DFT results

AlSiP3 (Pnma)
functional: SCAN
remark: doubtful: it includes the strain energy of another functional's geometry
E_form: -0.38 eV per atom

GaSnTe (R-3m, no. 166), freestanding sheet, 1 layer
functional: rVV10
E_form: -0.10 eV per atom

Pd8AgGa2 (C2/m, no. 12)
functional: r2SCAN+SOC
remark: doubtful: it includes the strain energy of another functional's geometry
E_form: -0.37 eV per atom

Ge3N4 (P31c, no. 159)
functional: GAM
remark: doubtful: it includes the strain energy of another functional's geometry
E_form: 0.08 eV per atom
experiment: Ge3N4 (phase not stated): formation enthalpy -15.7 kcal/mol (298 K)

MgNi2H3 (Cmce, no. 64)
functional: DFT (PBEsol)
E_form: -0.29 eV per atom

Rb4ICl7 (Amm2)
functional: DFT (PBEsol)
E_form: -1.34 eV per atom

SrScCuSeTe2 (Cmcm, no. 63)
functional: hybrid DFT (HSE06)
E_form: -1.44 eV per atom

Ba3Sr2Ca (Pm)
functional: PET-OMAD-S (machine-learned potential)
E_form: 0.02 eV per atom

Hf4NbMoC4N2 (C2, no. 5)
functional: PET-MAD-S 1.6 (machine-learned potential)
E_form: -1.03 eV per atom

WTiO4 (I41md)
functional: DFT (PBEsol)
E_form: -2.50 eV per atom

ordered Ni5SiSe1.5S0.5 (Amm2, no. 38)
functional: rev-vdW-DF2
E_form: -0.43 eV per atom

NiTa2Se6 (C2/m, no. 12)
functional: DFT (PBEsol)
remark: doubtful: it includes the strain energy of another functional's geometry
E_form: -0.65 eV per atom

Ru2Pt2CuAgAl12 (I4mm, no. 107)
functional: MACE-MPA-0 (machine-learned potential)
E_form: -0.37 eV per atom

Ta3Nb2Te4 (Cm, no. 8)
functional: DFT (PBEsol)
E_form: -0.27 eV per atom

RbLi2AcBi2 (P-3m1)
functional: DFT (r2SCAN)
E_form: -0.86 eV per atom

Ca2GeS4 (Fddd)
functional: DFT-LDA
remark: doubtful: it includes the strain energy of another functional's geometry
E_form: -1.46 eV per atom

AgZn2AlSe4 (I-42m, no. 121)
functional: PBEsol+D3(BJ)
remark: doubtful: it includes the strain energy of another functional's geometry
E_form: -0.52 eV per atom

MnRuCoSn (F-43m, no. 216)
functional: DFT (r2SCAN)
E_form: -0.14 eV per atom

Co3Ni2AgAl15 (Cm)
functional: SOGGA11
remark: doubtful: it includes the strain energy of another functional's geometry
E_form: -0.17 eV per atom

Sr2NH (R-3m)
functional: r2SCAN+rVV10
E_form: -0.81 eV per atom

Hf3Nb3Pd4Al6 (Amm2, no. 38)
functional: DFT (PBEsol)
E_form: -0.40 eV per atom

Rh2PdSn (I4/mmm, no. 139)
functional: mBEEF
remark: doubtful: it includes the strain energy of another functional's geometry
E_form: -0.33 eV per atom

ordered In0.2Ga0.4Al0.4Sb (Cm, no. 8)
functional: DFT (r2SCAN)
E_form: -0.24 eV per atom

RuRh3 (P63/mmc, no. 194)
functional: DFT (PBEsol)
E_form: 0.04 eV per atom